Computed values

[BEEF-vdW] In2Ru2LaB (P4/mmm): calculated band gap = 0.0 eV
[LDA] Cd2ZnS3 (Cmc2_1): volume = 22 Å³/atom
[r2SCAN] CuRu2Ta (I-4m2), on the lattice of TaRu2Pt: mean distance to the nearest neighbour = 2.751 Å, mean distance from the Cu site to its 12 nearest neighbours = 2.757 Å
[PET-MAD-S 1.6+D3(BJ) (machine-learned potential)] ThZnBr6 (C2/m): formation energy = -1.7 eV/atom
[TPSS] RuW3 (Pm-3n) (remark: doubtful: it includes the strain energy of another functional's geometry): formation energy = 0.1 eV/atom
[HSE12s] Cu2CdSiS4 (Pc): calculated smallest direct gap = 2.827 eV, hole mass (harmonic mean over directions) = 0.722 m_e [observed: Cu2CdSiS4 (orthorhombic, Pmn21): band gap = 2.45 eV]
[PBEsol+SOC] InAl2NAs2 (P3m1): calculated band gap = 0.0 eV
[r2SCAN] SnCs2BrCl3I2 (Fmm2), +3% biaxial strain in the (100) plane: lowest optical phonon at the zone centre (negative if imaginary) = 11.89 cm⁻¹, mean electronic relative permittivity = 3.250, long-wavelength refractive index (mean over directions) = 1.803
[HSE06] PbZnAg2Se4 (I-4), on the lattice of Ag2ZnGeSe4: calculated smallest direct gap = 0.301 eV
[BLYP] InScN2 (I4_1/amd), at 2.5 GPa: calculated smallest direct gap = 1.717 eV
[SOGGA] In5As4Sb (I-4m2), +2.4% uniaxial strain along [001] (remark: without LO-TO splitting): highest zone-center phonon = 220 cm-1
[B3PW91] Al3PSb2 (I-4m2), -1.5% biaxial strain in the (001) plane: calculated smallest direct gap = 1.876 eV
[PBEsol] ScMoFe4 (F-43m): elastic constant C44 = 92.47 GPa, largest spin moment on one atom = 1.417 μB, Poisson's ratio (Hill average) = 0.234, longitudinal speed of sound in a polycrystal = 5.398 km/s, transverse speed of sound in a polycrystal = 3.181 km/s, elastic Debye temperature = 451.7 K
[HISS] β-Mo2HfO8 (C2/c): lowest optical phonon at the zone centre (negative if imaginary) = 70.38 cm⁻¹
[PBEsol] Al2Cd2ZnTe6 (P1): volume = 32 Å³/atom
[r2SCAN] WSnO4 (Cmmm): density of states within about 0.4 eV of the Fermi level = 0.463 states/eV per atom, shear modulus (Hill average) = 95.39 GPa, Young's modulus (Hill average) = 250.0 GPa, highest zone-centre vibration of the computed cell = 692.8 cm⁻¹, Poisson's ratio (Hill average) = 0.310, longitudinal speed of sound in a polycrystal = 6.349 km/s